Computed values

crystal; space group; case; theory; remark; result; expt.
CoAl₁₁; P3̄m1, no. 164; neutral B interstitial, 48-atom simulation cell; GGA-PBEsol; doubtful; total spin magnetic moment of the cell 2.121 μ_B; -
CoIn₅; I4/mcm, no. 140; -; GGA-PBEsol; -; bulk modulus B 69 GPa; -
hexagonal lithium cadmium borate; -; Cd-site In, 1 of 6 replaced; TASK; doubtful; "total spin magnetic moment of the cell 0.481 μ_B; largest atomic spin magnetic moment 0.165 μ_B"; -
LaY₂Ni₄Zn₂(010) slab; C2/m, no. 12; 6.2 Å thick film; r²SCAN; -; computed E_gap 0.00 eV; -
LaYPS; R3m, no. 160; -; OFR2; -; density of states N(E) averaged over approximately E_F ± 0.4 eV 0.336 states/eV per atom; -
Ni3Fe; P4/nmm; -; BLYP; -; "density of states N(E) averaged over approximately E_F ± 0.2 eV 1.229 states/eV per atom; spin polarization near the Fermi level -69.23 %; largest atomic spin magnetic moment 2.523 μ_B"; Ni3Fe (phase not stated): ordered moment 2.91 μB (for Fe)
In₃PSb₂; Cm, no. 8; -; GGA-PBEsol; -; Debye temperature Θ_D from the average sound velocity 214.4 K; -
SrCoGe₂; R3̄m, no. 166; -; r²SCAN+rVV10; -; "density of states N(E) averaged over approximately E_F ± 0.4 eV 0.524 states/eV per atom; spin polarization near the Fermi level -42.49 %; largest atomic spin magnetic moment 1.030 μ_B"; -
HfZrCl₈; P2, no. 3; -; HSEsol; doubtful: it includes the strain energy of another functional's geometry; ΔH_mix relative to ZrCl₄ (P2/c) and HfCl₄ (P2/c) -0.135 meV/atom; -
monoclinic indium orthovanadate; C2/m, no. 12; In-site Cu (site 1 of 2), 1 of 4 replaced; HSE; -; energy of substitution 4.46 eV; -
Sr₃Bi₂O(110) slab; Cmcm, no. 63; 11.3 Å thick film; r²SCAN; -; surface formation energy 0.60 J/m²; -
cobalt(IV) oxide; -; Co-site Ni in a sheet, 1 of 12 replaced; BEEF-vdW; doubtful: it includes the strain energy of another functional's geometry; energy of substitution 0.52 eV; -
Y₃ScO; Pm3̄m, no. 221; neutral Y vacancy, 35-atom simulation cell; GGA-PBEsol; -; density of states N(E) averaged over approximately E_F ± 0.4 eV 1.163 states/eV per atom; -
Ag₂ClBr; I4̄2d, no. 122; -; r²SCAN; -; "a-axis length 6.096 angstrom; cell parameter along the c axis 12.28 angstrom"; -
Pt₈Ag(0001) slab; P3̄1m, no. 162; 13.6 Å thick film; r²SCAN+rVV10; doubtful: it includes the strain energy of another functional's geometry; surface formation energy 1.92 J/m²; -
CdIn₂SnAs₃P; Cm, no. 8; -; GGA-PBEsol; -; "isotropic aggregate V_S 2.205 km/s; Debye temperature Θ_D from the average sound velocity 243.3 K"; -